DFT (LDA) predicts that W2SSe2Te (P3m1) (ordered, space group P3m1, 13% unlike pairs) (remark: doubtful: it includes the strain energy of another functional's geometry) has an energy relative to the P3m1 order with 22% unlike pairs of -5.991 meV/atom.